DFT results

When cubic SrTiO3 (Pm-3m) containing 2.1×10²¹ cm⁻³ substitutional Ce on Ti sites (12.5% site fraction) (periodic array of neutral dopants, at the undoped r2SCAN lattice, site symmetry m-3m) is calculated with r2SCAN (remark: not checked against measurements; forms that distort the whole host were lower), the mean nearest-neighbor distance of Ce is 2.085 Å, the displacement of Ce from the lattice site is 0.00 Å and the mean nearest-neighbor distance of the replaced atom in the undoped host is 1.953 Å.